Computed values

amorphous LaAlO3, reaction Al-O + H2 → Al-H + H-O of one molecule with one Al-O bond, mean over 3 typical bonds | PBE0-D3(BJ) on r²SCAN+rVV10 geometries (remark: barely checked against measurements; a learned potential made the glass; probably about 0.2 eV too low, to judge by coupled cluster on molecules; the search is unsure in glasses with a metal; many such bonds gave no path; at some sites the attacked bond doesn't fully break) | relative TS energy ΔETS (w.r.t. the gas-phase reactant and guest-free glass): 2.13 eV
PbZrO3 (Pbam), B on Zr's site | r²SCAN | boron Bader net charge at a total defect charge of +1: 2.40 e | boron Bader net charge at a total defect charge of -1: 2.41 e | boron Bader net charge at a total defect charge of -5: 2.39 e
gas-phase reaction Ta(CH3)3Cl2 + HCOOH → Ta(HCOO)(CH3)2Cl2 + CH4 | transition-state theory with Eckart tunneling on CCSD(T)//ωB97X-D3(BJ) (remark: the same calculation in ωB97M-V missed its lab check on rates; its basis overbinds saddles with such heavy atoms, so the barrier is probably too low) | log10(k∞/cm³ molecule⁻¹ s⁻¹) at 100 °C: -16.6 | log10(k∞/cm³ molecule⁻¹ s⁻¹) at 200 °C: -16.3 | log10(k∞/cm³ molecule⁻¹ s⁻¹) at 300 °C: -16.1 | log10(k∞/cm³ molecule⁻¹ s⁻¹) at 400 °C: -16.0
monoclinic gallium oxide, N atom occupying an O lattice site neighboring a S atom occupying an O lattice site, energetically preferred configuration in each charge state | r²SCAN (remark: not checked against measurements) | relaxation volume at charge -1, Fermi level at the top of the valence band: 14.5 Å3 | trace of the relaxation volume tensor for q = -1, EF at the CBM: 7.3 Å3 | dE_f/dε_∥ ((001) biaxial strain, tension positive, charge state -1, EF = E_VBM): -170 meV/% | dE_f/dε (uniaxial stress ∥ [100], tensile ε > 0, q = -1, EF = E_VBM): -31 meV/%
amorphous oxide with a metal composition of In:Ga:Zn = 1:3:6, Zn atom (neighbours O at 1.84, 1.85 and 1.96 Å; nearest metal Zn at 2.96 Å; 2.01 Å from the defect) at an O vacancy (charge +2; the missing O was bonded to 1 Ga and 3 Zn; nearest metals Zn at 2.0 Å, Zn at 2.0 Å, Ga at 2.2 Å, Zn at 2.8 Å and Ga at 3.0 Å) | r²SCAN ΔSCF (remark: not checked against measurements; a learned potential made the glass; includes a lasting rearrangement of the glass; without the cell's charged background, about 0.2 eV higher per unit of positive charge) | EB(Zn 2p) − ⟨EB(Zn 2p, defect-free film)⟩: 1.06 eV
amorphous oxide with a metal composition of In:Ga:Zn = 2:1:3, Zn atom (neighbours O at 1.94, 1.98 and 2.01 Å; H at 1.67 Å; nearest metal Zn at 2.79 Å; 1.67 Å from the defect) at an O vacancy holding one H (charge +1; as H on metal; the missing O was bonded to 1 In and 2 Zn; nearest metals Zn at 1.8 Å, In at 2.0 Å, Zn at 2.6 Å, Zn at 3.4 Å and Zn at 3.4 Å) | HSE06 ΔSCF on r²SCAN geometries (remark: not checked against measurements; a learned potential made the glass; without the cell's charged background, about 0.2 eV higher per unit of positive charge) | EB(Zn 2p) − ⟨EB(Zn 2p, defect-free film)⟩: 0.51 eV
O-site F dopant in low-density a-InGaZnO4 (5.24 g/cc), site-averaged, Fermi level at the conduction band minimum (n-type limit), ½F2 and ½O2 references | HSE06 (relaxed in HSE06) (remark: a learned potential made the glass; not checked against measurements) | E_form, charge state +1: -0.66 eV
Si(100)-(2×1):H (one H per dimer atom), reaction Si-H* + SiH2(NHtBu)2 → Si-SiH2(NHtBu)* + tBuNH2 (ligand exchange on a hydrogen-ended surface), simulation cell of area 1.18 nm² | HSE06-D3(BJ)//r²SCAN+rVV10 (remark: not checked against measurements) | reactant adsorption energy (negative if bound): -0.71 eV | E(separated products) − E(separated reactants): 0.03 eV | overall reaction energy at the most favourable site found (isolated reactants → isolated products): -0.06 eV | ΔE (separated reactants → adsorbed products, before desorption): -0.30 eV | desorption energy of the gas-phase product: 0.33 eV
ordered In0.75Al0.25As (P-43m), Re atom occupying an In lattice site, ordered phase of the alloy, optimal growth conditions for incorporation, chemical potentials of 0 eV (Re) and -0.55 eV (In) relative to their elemental references | r²SCAN+rVV10 with HSE06 band edges (remark: not checked against measurements) | defect formation energy of the +3 charge state for EF at the valence band edge: 2.40 eV | defect formation energy of the +2 charge state for EF at the valence band edge: 1.97 eV | defect formation energy of the +1 charge state for EF at the valence band edge: 2.19 eV | defect formation energy of the 0 charge state for EF at the valence band edge: 2.77 eV | defect formation energy of the -1 charge state for EF at the valence band edge: 4.34 eV | formation energy ΔEf with the Fermi level at the center of the bandgap: 2.71 eV
W (Pm-3n), dissolved Zr | PBEsol on r²SCAN geometries (remark: the same calculation in r2SCAN missed its lab check on differences between solutes) | equilibrium activation enthalpy of vacancy-assisted diffusion, with its most stable site as the zero of energy: 6.68 eV
amorphous indium zinc oxide with an atomic In:Zn ratio of 1:1, Zn atom (bonded to 4 O at 1.97 to 2.02 Å), melt-quench model no. 6, without defects | HSE06 on r²SCAN geometries (remark: such values missed their lab check; a learned potential made the glass) | C_Q(⁶⁷Zn): -8.7 MHz
bare amorphous Al2O3, Si atom (in C3H9Si; bonded to 3 C, and to O of the surface) of reacted SiMe3Cl (split into C3H9Si (on O) and Cl (on Al)), coverage 0.90 per nm² | PBEsol ΔSCF on r²SCAN+rVV10 geometries (remark: its lab check passed, but had no case like this; one small patch, and a learned potential made the glass; other products may be lower) | binding energy Eb of the silicon 2p3/2 level with respect to the vacuum level of the surface without adsorbates (calibrated to one measured line): 106.58 eV
amorphous In-Ga oxide (In:Ga = 2:1), O atom (bonded to 2 In and 2 Ga; 2.93 Å from the defect) at an O vacancy holding one H (charge +1; as H on metal; the missing O was bonded to 4 In; nearest metals In at 2.2 Å, In at 2.2 Å, In at 2.5 Å, In at 2.6 Å and Ga at 3.6 Å) | HSE06 on r²SCAN geometries (remark: such values missed their lab check; a learned potential made the glass) | oxygen-17 quadrupolar coupling C_Q: 3.42 MHz
BN (F-43m), O on N's site next to a vacancy of B, charge +1, spin 3/2, about C3v symmetry, nucleus: B with 4 N at 1.56 Å, 3.82 Å from the atom with the most spin, mean of 6 alike | HSE (remark: a state with opposed spins is lower; not HSE06's ground state; in a test radical the isotropic part was over 25% off the all-electron value) | ¹¹B Fermi contact term A_iso: 0.77 MHz | b(¹¹B) (A∥ = a + 2b): 0.39 MHz
amorphous In-Ga oxide (In:Ga = 1:5), O atom (bonded to 2 In and 2 Ga at 1.88 to 2.31 Å), defect-free, quenched sample 7 | r²SCAN (remark: such values missed their lab check; a learned potential made the glass) | oxygen-17 quadrupolar coupling C_Q: -2.13 MHz | quadrupolar asymmetry parameter ηQ: 0.60
NbSi2 (P6222), Ti migration by the vacancy mechanism, on Nb's site, paired with a vacancy of Nb | r²SCAN | Q_Bader(Ti), lowest-energy state: 1.29 e | m_Ti, lowest-energy state: 0 μB | relaxation volume in the lowest-energy state: -5.9 Å3 | shortest Ti-Si distance in the lowest-energy state: 2.59 Å | shortest Ti-Nb distance in the lowest-energy state: 3.22 Å